formula; symmetry; theory; result
PtAsP; P21/c; DFT (r2SCAN); "L* (CIELAB colour) 77; a* value -1; CIELAB b* 1; CIELAB chroma C* 2"
ZnAgY2As2O2; P-4m2, no. 115; DFT (r2SCAN); "absorptive part of the interband relative permittivity at 0.5 eV 12; absorptive part of the interband relative permittivity at 0.75 eV 6.2; absorptive part of the interband relative permittivity at 1 eV 4.3; absorptive part of the interband relative permittivity at 1.25 eV 3.6; absorptive part of the interband relative permittivity at 1.5 eV 3.6; absorptive part of the interband relative permittivity at 2 eV 0.94"
YbSi2O2N2; P1, no. 1; hybrid DFT (HSE06); computed band gap E_g 2.29 eV
PtRhCr; I4mm, no. 107; DFT (r2SCAN); net magnetization 0.00 Bohr magnetons per atom